First-principles data

one Re atom on a free-standing 1H-WSe2 monolayer with an Se tetravacancy, two adjacent sites vacant in both the top and bottom faces by r2SCAN+rVV10 (remark: not checked against measurements; leaving the opening costs more) → barrier to pass through the sheet from where it lands 0.64 eV
monoclinic HfO2 [P21/c], Mg on Hf's site next to W on Hf's site, charge -2, spin 1, about C1 symmetry, nucleus: Hf with 7 O at 2.04 to 2.25 Å, 3.42 Å from the atom with the most spin by hybrid DFT (HSE06) → net spin on the atom (in its Voronoi cell) 0.006 electrons, net d spin on the atom (in its PAW sphere) 0.005 electrons
O vacancy with 2 H atoms added near the interface between orthorhombic HfO2(100) and amorphous SiO2, offset 0.7 Å from interface no. 1 toward the interior of the orthorhombic HfO2 by DFT (r2SCAN) (remark: one site in one model; the passivant doesn't stay bonded at the defect; its depth differs with its charge; the same calculation in HSE06 missed its lab check) → transition level above valence band of orthorhombic HfO2 (+4/+2) 1.68 eV
CH3 adsorbed on (112)-oriented, Si-terminated tetragonal WSi2 after predeposition of 14.5 Si atoms per nm², slab cell with a surface area of 1.24 nm² by rev-vdW-DF2 (remark: this method missed its lab check on clean surfaces; the surface itself rearranges; an adsorbed state may be short-lived; the search may have missed a lower arrangement of the layer) → adsorption energy (negative if bound) -3.13 eV, change in adsorption energy from the clean surface (positive if weaker) -0.23 eV
a-InZnO (In:Zn = 2:1), In atom (bonded to 5 O; to 6 O without the defect; 2.00 Å from the defect) at an O vacancy (charge 0; the missing O was bonded to 4 In; nearest metals In at 2.0 Å, In at 2.0 Å, In at 2.5 Å, In at 2.6 Å and In at 3.3 Å) by DFT (r2SCAN) (remark: such values missed their lab check, which had only other elements; a learned potential made the glass; it may ionize in a larger cell; includes a lasting rearrangement of the glass) → quadrupole coupling C_Q of ¹¹⁵In 132 MHz, field-gradient asymmetry η 0.86
gaseous CHF2CN, name: difluoroacetonitrile by binary-encounter-Bethe (BEB) theory on G0W0 levels//ωB97X-D3(BJ) (remark: not checked against measurements) → total electron-impact ionization cross section at 15 eV 0.142 Å², total electron-impact ionization cross section at 20 eV 1.19 Å², total electron-impact ionization cross section at 30 eV 3.41 Å², total electron-impact ionization cross section at 50 eV 5.85 Å², total electron-impact ionization cross section at 70 eV 6.79 Å², total electron-impact ionization cross section at 100 eV 7.13 Å²
H-terminated Si0.5Ge0.5(100)-(2×1) with one H per dimer atom, etch step (*Ge)(*Si)Si(OH)2 + H2O(g) + H2O(g) → (*Ge)Si(OH)3 + *SiH + H2O(g) (H2O breaking the Si-Si back bond, with a second H2O as the proton's relay; once the site has reacted with 1 H2O), Si site (starting bonds O 1.64, O 1.65, Si 2.36, Ge 2.41 Å) whose 2.36 Å bond is broken, cell area 1.22 nm² by HSE06-D3(BJ)//r2SCAN+rVV10 (remark: not checked against measurements; one random arrangement of the alloy; other bonds change too) → reaction energy (from the separated reactants to the separated products) -0.70 eV, reaction energy (from the separated reactants to the adsorbed products, before desorption) -1.98 eV, desorption energy of the gaseous product 1.28 eV
hydroxylated monoclinic ZrO2(001) surface bearing 7.5 bridging OH per nm², reaction O-AlMeCl* + H2O → O-AlCl(OH)* + CH4 (co-reactant's ligand exchange; following O-H* + AlMe2Cl → O-AlMeCl* + CH4; the grafted Al is bonded to two O and one OH of the surface), A_cell = 1.07 nm² by transition-state theory on r2SCAN+rVV10 (remark: this method missed its lab check on barriers; a higher saddle may lie on the way; the barrier may be largely the molecule's release from another site) → log10 of the rate constant of crossing the barrier in s⁻¹ (from the adsorbed state, 400 °C) 5.4